DFT results

| formula | symmetry | system | functional | result | lab value |
|---|---|---|---|---|---|
| LaScSe3 | Pnma | - | HSE06 | calculated smallest direct gap 2.256 eV; orientationally averaged effective hole mass (harmonic average) 0.370 m0 | - |
| trigonal BiHgAgF6 | No. 143 | - | DD-RSH-CAM | calculated smallest direct gap 6.088 eV | - |
| monoclinic AlGaS2Se | No. 8 | -0.5% (100) biaxial strain | r2SCAN | calculated smallest direct gap 2.558 eV | - |
| zinc-blende ZnO | - | -1.6% uniaxial deformation along [110] | DD-RSH-CAM | calculated smallest direct gap 3.739 eV | unstrained ZnO (zinc blende, F-43m): band gap 3.27 eV |
| trigonal ordered Mg0.5Hg0.5Se0.75Te0.25 | No. 156 | +2% (0001) biaxial strain | HSEsol | calculated smallest direct gap 0.774 eV; elastic strain energy 5.972 meV/atom; direction-averaged in-plane stress σip (positive for tension) 1.640 GPa | - |
| cubic GaLiC | No. 216 | - | HSE06 | calculated smallest direct gap 2.839 eV | - |
| alpha-SnS | - | 3 GPa | PBE0-1/3 | calculated smallest direct gap 2.298 eV | SnS (orthorhombic, Pnma) at ambient pressure: smallest direct gap 1.3 eV (approximate) |
| tetragonal TiPbO3 | No. 99 | -1% uniaxial deformation along [100] | DD-r2SCANH | calculated smallest direct gap 4.340 eV | - |
| monoclinic Si2S3O | No. 5 | - | HSE06 | calculated smallest direct gap 4.520 eV | - |
| tetragonal YbCs2Cl4 | No. 139 | +1.5% (001) biaxial strain | HSE06 | calculated smallest direct gap 2.772 eV; elastic strain energy 2.054 meV/atom; direction-averaged in-plane stress σip (positive for tension) 0.569 GPa | - |
| AgCuHgSnS4 | I-4 | +1% biaxial strain in the (100) plane | HSE06 | calculated smallest direct gap 0.803 eV; elastic strain energy 0.796 meV/atom; direction-averaged in-plane stress σip (positive for tension) 0.561 GPa | - |
| zinc-blende BeS | F-43m | -1% biaxial strain in the (111) plane | QSGW | calculated smallest direct gap 7.753 eV | - |